{"compound": "orthorhombic Mg₃ZrAu₂", "space_group": "Pmc2₁", "system": "neutral Zr_Mg (next to 5 Au, 4 Mg and 4 Zr), 24-atom supercell, referenced to the pure elements", "method": "hybrid DFT (HSE06)", "remark": "doubtful: it includes the strain energy of another functional's geometry", "formation energy [eV]": 0.51}
{"compound": "trigonal Au₄AgCu₂Sn₅", "space_group": "P3m1", "system": "neutral Ag_Sn (site 5 of 5), 36-atom supercell, referenced to the pure elements", "method": "DFT (r2SCAN)", "remark": "doubtful", "formation energy [eV]": 0.44}
{"compound": "tetragonal Ta₄Ni₅Sn₅", "space_group": "I-4", "system": "neutral Arᵢ, 28-atom supercell, referenced to the pure elements", "method": "DFT (PBEsol)", "formation energy [eV]": 3.85}
{"compound": "trigonal In₃Al₃PSb₅", "space_group": "P3m1", "system": "neutral P_Sb (site 2 of 5), 36-atom supercell, referenced to the pure elements", "method": "WC", "formation energy [eV]": -0.29}